Task: estimate the r²SCAN+rVV10 result for Bi5Pt2 [C2/c, #15].
Answer: density of electronic states at εF 0.45 per eV per atom